PBEsol run on SiC in P63mc, wurtzite structure, in shear on (0001) along [2-1-10], other stresses relaxed finished: shear stress (true) at 1.4% applied shear strain = 2.10 GPa, shear stress (true) at 3.5% applied shear strain = 5.22 GPa, shear stress (true) at 7% applied shear strain = 10.3 GPa, shear stress (true) at 10.5% applied shear strain = 15.0 GPa, shear stress (true) at 14% applied shear strain = 19.4 GPa, shear stress (true) at 17.5% applied shear strain = 23.2 GPa
PBEsol run on cubic Co in Fm-3m, in shear on (111) along [11-2], other stresses relaxed (remark: past the first instability in PBEsol) finished: shear stress (true) at 10.5% applied shear strain = 5.63 GPa, shear stress (true) at 12.2% applied shear strain = 5.96 GPa, shear stress (true) at 14% applied shear strain = 6.13 GPa, shear stress (true) at 15.7% applied shear strain = 6.17 GPa, shear stress (true) at 17.5% applied shear strain = 6.11 GPa, shear stress (true) at 21% applied shear strain = 5.42 GPa
PBEsol run on PdSi in Pnma, MnP-type structure, axes b < a < c, in shear on (101) along [010], other stresses relaxed finished: shear stress (true) at 15.8% applied shear strain = 10.5 GPa, shear stress (true) at 16.2% applied shear strain = 10.4 GPa, shear stress (true) at 16.6% applied shear strain = 9.87 GPa, shear stress (true) at 17.5% applied shear strain = 9.07 GPa